DFT results

- a Ge dangling bond (backed by two Si and one Ge) near the interface of SiO2 on relaxed Si0.5Ge0.5(001), 0.5 Å into the Si0.5Ge0.5 from interface 2, total charge 0, reaction: Ge• + HF → Ge-F + H: RPBE + transition-state theory with a kT/h prefactor (remark: one path at one site in one model; the released atom ends up bonded, not free; not checked against measurements) base-10 logarithm of the zero-point-corrected forward rate in s⁻¹ at 125 °C 3.2, base-10 logarithm of the zero-point-corrected forward rate in s⁻¹ at 400 °C 7.4, common logarithm of the zero-point-corrected back-reaction rate in s⁻¹ at 125 °C 0.7, common logarithm of the zero-point-corrected back-reaction rate in s⁻¹ at 400 °C 5.9
- dangling bond of Si3≡Si• type near the Si(001)/HfSiO4 interface, 0.6 Å into the Si from interface 1, the upper (001) face of Si against HfSiO4, total charge 0, reaction: Si-H + HCl → Si-Cl + H2: r2SCAN+rVV10 + transition-state theory with a kT/h prefactor (remark: one path at one site in one model; not checked against measurements) base-10 logarithm of the zero-point-corrected forward rate in s⁻¹ at 125 °C 8.4, base-10 logarithm of the zero-point-corrected forward rate in s⁻¹ at 400 °C 10.5, common logarithm of the zero-point-corrected back-reaction rate in s⁻¹ at 125 °C -2.1, common logarithm of the zero-point-corrected back-reaction rate in s⁻¹ at 400 °C 4.2